Ga2O3 [C2/m], β-gallia-type structure, axes b < c < a, β = 104°, in shear on (100) along [00-1], other stresses relaxed by r2SCAN (remark: not checked against measurements) → engineering shear strain at the peak stress 21 %
single gas-phase pair of neutral Ru and Ba atoms, lowest electronic state found, relative to the separated-atom limit by scalar-relativistic r2SCAN (remark: not checked against measurements) → interaction energy (0.8 Å apart) 664.9 eV, interaction energy (0.9 Å apart) 420.7 eV, interaction energy (1 Å apart) 264.1 eV, interaction energy (1.1 Å apart) 164.3 eV, interaction energy (1.2 Å apart) 101.4 eV, interaction energy (1.3 Å apart) 62.02 eV
oxidation of the Ge–H bond in the SiGe cluster model Ge(SiH3)2F–H by HO2⁻ in water, 3 additional explicit water molecules, 1 M etchant, stepwise oxidation by ωB97M-V/SMD//B3LYP-D4 (remark: this method missed its lab check; the change with temperature is unreliable; probably too high, as this functional overestimates saddles with a long O-O bond; ωB97M-V's barriers for Ge and SiGe are far above those from measured etch rates) → Gibbs energy barrier at 80 °C (largest rise from the reactants or any minimum reached first) 117.8 kJ/mol, log10 of the Eyring rate per bond in s⁻¹ (80 °C, 1 mol/L of etchant) -4.6
single gas-phase pair of neutral Tc and Cd atoms, lowest electronic state found, relative to the separated-atom limit by scalar-relativistic LDA (remark: not checked against measurements) → interaction energy (0.35 Å apart) 8200.7 eV, interaction energy (0.4 Å apart) 5617.7 eV, interaction energy (0.45 Å apart) 4003.0 eV, interaction energy (0.5 Å apart) 2956.5 eV, interaction energy (0.6 Å apart) 1692.2 eV, interaction energy (0.7 Å apart) 982.9 eV
fluorosilicate glass (SiOF) with 7 atomic percent fluorine (model composition Si36F8O68), reaction Si-O + H2 → Si-H + H-O of one molecule with one Si-O bond, local environment of one typical 1.62 Å bond before the molecule approaches: 4 O around the attacked Si, 2 Si around the departing O, with a 150° bond angle at the latter by r2SCAN+rVV10 (remark: the glass is a bond-switching model) → Bader charge of the attacked Si 3.28 e, Bader charge of the leaving O -1.64 e
interstitially dissolved F at the (111) twin boundary in NiSi of MnP type, 1 solute atom per 1.14 nm² by RPBE (remark: not checked against measurements) → segregation energy from an interstitial site in bulk NiSi (negative if bound) (most stable site) -1.43 eV
β-silicon nitride [P6_3/m], vacancy-H pair (v_{N}–H_{i}), charge -2, Cs symmetry, atom: the defect's H, with 1 Si as neighbours by r2SCAN → on-site force constant (stiffest axis, with all other atoms held) 12.8 eV/Å², on-site force constant (middle axis, with all other atoms held) 3.97 eV/Å², on-site force constant (softest axis, with all other atoms held) 2.86 eV/Å², harmonic zero-point energy with H less that with D 68 meV
zirconium mononitride (ZrN) [Fm-3m], free-standing 0.4 nm thick (111) film, 3-atomic-layer slab, Zr termination on both surfaces, 300 K, current ∥ [1-21] by PBEsol on rescaled r2SCAN geometries (remark: not checked against measurements) → ballistic conductance per width 6.54 G₀/nm, ballistic conductance per cross-sectional area 1.29 ×10¹⁵ S/m², ratio to the bulk's ballistic conductance per area 1.12, ratio to the bulk's conductivity (at the same constant relaxation time) 0.479, share of the ballistic conductance in the majority spin channel 38 %
interstitial B at the coincidence interface of C54 TiSi2(001) with Ta-terminated WC-type TaN(0001), 1 solute per 1.38 nm², 7:19 surface-cell coincidence, twist 4.2°, TaN strain -1.2% and -1.8%, axes set so that a < b < c by r2SCAN (remark: this method missed its lab check; an idealized interface, with no sites tried inside the TaN; the host has moments that may be an artifact; the conductor would break within itself first) → Rice-Wang change in the work of separation per solute atom (negative if embrittling) (solute on the TaN fracture surface) 0.45 eV, change in the work of separation per area (solute on the TaN fracture surface) 0.05 J/m²
carbon (C) [Fd-3m], substitutional Sb atom (SbC), charge state +1 by HSE06 (remark: from a small supercell, whose images affect the defect strongly) → distance from Sb to C (the 4 nearest C) 1.86 Å, stretching force constant between Sb and C (the 4 nearest C) 38.6 eV/Å²
Si–Si bond rupture in aqueous medium with OH⁻ as the etching species (silicon represented by the cluster SiH2F–SiH3), 3 additional explicit water molecules, 1 M etchant, associative mechanism by DLPNO-CCSD(T)/CBS//B3LYP-D4 plus ωB97M-V/SMD solvation (remark: this method missed its lab check; rough, as its top isn't a saddle) → Gibbs energy barrier at 25 °C (largest rise from the reactants or any minimum reached first) 39.1 kJ/mol, log10 of the Eyring rate per bond in s⁻¹ (25 °C, 1 mol/L of etchant) 5.9
corundum (aluminium oxide), C interstitial defect (C_{i}), overall spin moment 1 μB when the defect charge is +3, 0 μB when it is +2 by r2SCAN + one-dimensional multiphonon theory with HSE06 coupling (remark: the same atoms are lower as another defect; other routes probably dominate; such values missed their lab check badly, and real capture can be far faster) → direct multiphonon capture cross-section at 300 K (electron capture at charge +3) 3.4e-24 cm²
acac loss from adsorbed AlH2(acac), giving AlH2* + acac*, on Ru(0001), acac: acetylacetonate by optB88-vdW//rev-vdW-DF2 (remark: the same calculation in rev-vdW-DF2 missed its lab check) → activation barrier from the adsorbed reactant 1.86 eV, energy of the transition state relative to the gas-phase reactant -1.47 eV
Cs2Cu5Se4 [Cmcm], r2SCAN structure, axes a < c < b by r2SCAN → mean Fermi velocity 2.79 ×10⁵ m/s
S in place of one Cu atom 5.4 Å below the Cu(100) surface by BEEF-vdW on rescaled rev-vdW-DF2 geometries (remark: the same calculation in rev-vdW-DF2 missed its lab check on pure metals) → substitution energy (S taken from gaseous H2S minus H2, Cu returned to solid Cu) 0.69 eV
formation of [Al(H2P2O7)(H2O)5]⁺ and H2O from [Al(H2O)6]³⁺ and H2P2O7²⁻ in aqueous solution, ligand, in any protonation state: pyrophosphate by ωB97M-V/SMD//B3LYP-D4 with 12 explicit outer waters plus a DLPNO-CCSD(T) correction found without them (remark: the same calculation in ωB97M-V/SMD missed its lab check; the method's mean absolute error on like measurements is 2.3 log units) → log10 of the binding constant at 25 °C 2.9